According to ωB97X-D3(BJ), the protolytic elimination of HCl from CrO₂Cl₂ + H₂O₂ to form CrO₂(OOH)Cl in the gas phase has an activation entropy at 298 K and 1 bar (from separated reactants, singlet path) of -174.3 J/(mol K) and a zero-point contribution to the activation enthalpy (from separated reactants, singlet path) of -1.2 kJ/mol.
According to ωB97X-D3(BJ), the gas-phase silylation MoCp2Cl2 + SiH4 → Mo(SiH3)CpCl2 + CpH has an activation entropy at 298 K and 1 bar (from separated reactants, triplet path) of -131.4 J/(mol K) and a zero-point contribution to the activation enthalpy (from separated reactants, triplet path) of -4.1 kJ/mol.